Computed values

formula, space group, case, method, result
AlAs, F-43m, "primary knock-on aluminum atom, PKA bonded to 4 As, 144-atom supercell, T = 0 K, recoil about 3° off [-1-1-1] and 68° from the direction to a bonded neighbor, impact parameter 2.1 Å with the As atom 4.2 Å ahead", r2SCAN molecular dynamics, greatest kinetic energy of any other atom (after a recoil of 6.91 eV) 0.5 eV; greatest kinetic energy of any other atom (after a recoil of 8.29 eV) 2.4 eV; greatest kinetic energy of any other atom (after a recoil of 9.09 eV) 0.5 eV; greatest kinetic energy of any other atom (after a recoil of 9.95 eV) 0.5 eV
AlN, P63mc, "primary knock-on aluminum atom, WZ, 4 bonds to N, 192-atom cell, 0 K, knock-on ≈3° off [000-1], 69° from head-on with a bonded atom, impact parameter b = 0.2 Å to N 3.1 Å ahead", r2SCAN molecular dynamics, greatest kinetic energy of any other atom (after a recoil of 97.2 eV) 49.0 eV; greatest kinetic energy of any other atom (after a recoil of 106 eV) 54.5 eV
InGaZnO4, -, "recoiling O atom, layered, Ga/Zn-ordered structure, axes b < a < c, bonded to 1 Ga and 3 In, 182-atom cell at 0 K, kicked along [-1 0.76 0.51], 20° from pointing at a bonded neighbour, on a line that passes 0.8 Å from the In atom 2.1 Å ahead", r2SCAN molecular dynamics, greatest kinetic energy of any other atom (after a recoil of 11.9 eV) 2.3 eV; greatest kinetic energy of any other atom (after a recoil of 17.2 eV) 3.5 eV; greatest kinetic energy of any other atom (after a recoil of 20.6 eV) 4.2 eV; greatest kinetic energy of any other atom (after a recoil of 24.8 eV) 5.1 eV; greatest kinetic energy of any other atom (after a recoil of 27.1 eV) 5.6 eV
BN, F-43m, "primary knock-on nitrogen atom, primary knock-on atom with 4 bonds to B, initial velocity along [-0.08 -1 -0.75], 33° from head-on with a bonded neighbor, aimed 0.4 Å wide of the N atom 2.5 Å ahead, 184-atom system at 0 K", r2SCAN molecular dynamics, greatest kinetic energy of any other atom (after a recoil of 35.7 eV) 5.7 eV
WS2, -, "primary knock-on sulfur atom, 2H phase, CN = 3 (W), 150-atom supercell, T = 0 K, r2SCAN+rVV10 lattice parameters, v₀ ∥ [0.8 -1 0.2 -0.14], 60° from a bond axis, miss distance 1.4 Å to the S atom 2.8 Å ahead", r2SCAN molecular dynamics, greatest kinetic energy of any other atom (after a recoil of 6.91 eV) 1.0 eV; greatest kinetic energy of any other atom (after a recoil of 9.95 eV) 0.9 eV; greatest kinetic energy of any other atom (after a recoil of 11.9 eV) 1.2 eV; greatest kinetic energy of any other atom (after a recoil of 13.1 eV) 1.0 eV; greatest kinetic energy of any other atom (after a recoil of 14.3 eV) 1.2 eV
Si2N2O, -, "recoiling N atom, sinoite structure, axes c < b < a, bonded to 3 Si, 200-atom cell at 0 K, kicked along [-0.36 -1 0.1], 69° from pointing at a bonded neighbour, on a line that passes 0.2 Å from the O atom 4.1 Å ahead", r2SCAN molecular dynamics, greatest kinetic energy of any other atom (after a recoil of 11.9 eV) 1.1 eV; greatest kinetic energy of any other atom (after a recoil of 14.3 eV) 1.3 eV; greatest kinetic energy of any other atom (after a recoil of 15.7 eV) 1.3 eV; greatest kinetic energy of any other atom (after a recoil of 17.2 eV) 0.4 eV
GaN, P63mc, "recoiling N atom, wurtzite structure, bonded to 4 Ga, 192-atom cell at 0 K, kicked about 3° off [000-1], 3° from pointing at a bonded neighbour, on a line that passes 0.1 Å from the Ga atom 1.9 Å ahead", r2SCAN molecular dynamics, greatest kinetic energy of any other atom (after a recoil of 11.9 eV) 4.3 eV; greatest kinetic energy of any other atom (after a recoil of 14.3 eV) 5.3 eV; greatest kinetic energy of any other atom (after a recoil of 17.2 eV) 6.6 eV; greatest kinetic energy of any other atom (after a recoil of 20.6 eV) 8.2 eV; greatest kinetic energy of any other atom (after a recoil of 24.8 eV) 10.2 eV; greatest kinetic energy of any other atom (after a recoil of 29.7 eV) 12.6 eV
WSe2, -, "primary knock-on tungsten atom, 2H polytype, bonded to 6 Se, 150-atom cell at 0 K, r2SCAN+rVV10 lattice, recoil about 3° off [-1010] and 38° from a bonded neighbour, impact parameter 1.6 Å to the W atom 2.9 Å ahead", r2SCAN molecular dynamics, greatest kinetic energy of any other atom (after a recoil of 6.91 eV) 1.4 eV; greatest kinetic energy of any other atom (after a recoil of 11.9 eV) 3.2 eV; greatest kinetic energy of any other atom (after a recoil of 17.2 eV) 4.6 eV; greatest kinetic energy of any other atom (after a recoil of 20.6 eV) 5.0 eV; greatest kinetic energy of any other atom (after a recoil of 24.8 eV) 5.7 eV; greatest kinetic energy of any other atom (after a recoil of 29.7 eV) 6.7 eV